First-principles data

compound	symmetry	system	method	remark	result
CaMgMo2O8	P422	-	DFT (PBEsol)	-	mean electronic relative permittivity 4.594; long-wavelength refractive index (mean over directions) 2.143; birefringence (extraordinary less ordinary index) -0.085
pyrochlore Sc2Mn2O7	-	Ti_Sc center, on 1 of 8 sublattice sites	TM	doubtful: the moment doesn't fit the electron count, so bands are partly filled on this k-mesh	net spin moment of the cell 23.22 μB; largest spin moment on one atom 2.734 μB
TlSbTeO6	P312	neutral Xe interstitial, 27-atom cell	DFT (r2SCAN)	-	largest shift of a host atom 0.346 Å
monoclinic Co4PtNiAl2	C2/m	neutral v_Co center (next to 4 Al, 4 Co, 3 Ni and 1 Pt), 32-atom simulation cell, with respect to the elemental phases	DFT (LDA)	doubtful: it includes the strain energy of another functional's geometry	defect formation energy 1.46 eV
wolframite-type GaTaO4	P2/c	(001) surface, film thickness 9.9 Å	DFT (PBEsol)	-	ionization energy 6.97 eV
tetragonal Rb2MgCl2I2	I4/mmm	Se_I center, on 1 of 10 sublattice sites	DFT (r2SCAN)	doubtful	largest spin moment on one atom 0.621 μB
monoclinic FeAsSe	P2_1/c	-	DFT (PBEsol)	-	mean electron mass 3.03 m_e
MnCo2Al	Fm-3m	Ni substituting for Mn, 1 in 8	DFT (r2SCAN)	-	density of states within about 0.4 eV of the Fermi level 0.742 states/eV per atom; spin polarisation near the Fermi level 9.53 %; net spin moment of the cell 32.1 μB; largest spin moment on one atom 2.943 μB